{"compound": "amorphous SiO₂ with a surface fluorine density of 4.1 nm⁻²", "system": "O atom (bonded to C and Hf; one of 3 alike) of intact adsorbed Hf(OMe)4, adsorbate coverage of 0.69 per nm²", "method": "r2SCAN+rVV10", "remark": "one small patch, and a learned potential made the glass; the surface is metastable, as it has a lower form; at best metastable, as a reacted form is lower", "O-C bond distance [Å]": 1.39, "O-Hf bond distance [Å]": 1.91, "height relative to the topmost heavy atom of the surface before adsorption [Å]": 3.1}
{"compound": "TiN(100) (clean surface)", "system": "O atom (in CH3O; bonded to C, and to Ti of the surface) of the adsorbed product of the step MeOH → OMe* + H* (MeOH dissociates at a bond to H), adsorbate coverage of 0.86 per nm²", "method": "r2SCAN+rVV10", "remark": "the program warned about the relaxation's electronic state; the product may have lower forms", "O-C bond distance [Å]": 1.39, "d(O–Ti_surf) [Å]": 1.83, "height relative to the topmost heavy atom of the surface before adsorption [Å]": 2.0}
{"compound": "clean monoclinic HfO₂(1̄11) surface", "system": "O atom (in C12H10Co2O6; bonded to C; one of 3 alike) of reacted dicobalt hexacarbonyl tert-butylacetylene (rearranged), adsorbate coverage of 0.76 per nm²", "method": "r2SCAN+rVV10", "remark": "other products may be lower", "O-C bond distance [Å]": 1.14, "height relative to the topmost heavy atom of the surface before adsorption [Å]": 2.3}
{"compound": "clean Rh(111) surface", "system": "O atom (bonded to C; one of 3 alike) of intact adsorbed Co(CO)3(NO), adsorbate coverage of 1.01 per nm²", "method": "r2SCAN+rVV10", "remark": "at best metastable, as a reacted form is lower", "O-C bond distance [Å]": 1.17, "height relative to the topmost heavy atom of the surface before adsorption [Å]": 2.9}
{"compound": "bare 4H-SiC(112̄0)", "system": "O atom (in C5H7O2; bonded to C, and to Si of the surface; one of 2 alike) of reacted acetylacetone (enol) (split into C5H7O2 (on C and Si) and H (on C)), adsorbate coverage of 0.93 per nm²", "method": "r2SCAN+rVV10", "remark": "other products may be lower", "O-C bond distance [Å]": 1.38, "d(O–Si_surf) [Å]": 1.66, "height relative to the topmost heavy atom of the surface before adsorption [Å]": 1.3}
{"compound": "hydroxylated m-ZrO₂(1̄11) at a bridging OH coverage of 4.5 nm⁻²", "system": "O atom (bonded to C, and to Zr of the surface) of intact adsorbed tBuCOOH, adsorbate coverage of 0.75 per nm²", "method": "r2SCAN+rVV10", "remark": "at best metastable, as a reacted form is lower", "O-C bond distance [Å]": 1.23, "d(O–Zr_surf) [Å]": 2.27, "height relative to the topmost heavy atom of the surface before adsorption [Å]": 0.7}